Ag1 Au1 Cu10 in No. 12; r²SCAN; mean distance from Au to its 12 nearest neighbours: 2.634 Å; mean distance from Ag to its 12 nearest neighbours: 2.634 Å
Ag1 Au2 Cu2 in No. 15; r²SCAN; mean distance from Au to its 12 nearest neighbours: 2.779 Å; mean distance from Cu to its 12 nearest neighbours: 2.773 Å